r²SCAN on r²SCAN+rVV10 geometries predicts that a C atom (in CH3; bonded to 3 H, and to Pt of the surface) of reacted SiMe3(NHSiMe3) (split into C5H16NSi2 (on Pt) and CH3 (on Pt)) on adsorbate-free Pt(111) (at a coverage of 0.94/nm²) (remark: other products may be lower) has a ground-state Bader charge of C of -0.16 e, a Q_Bader of C (final state, incl. core-hole charge) of -1.06 e and a Bader electrons gained by the adsorbate upon core-hole creation (overestimates the charge transfer) of 0.78.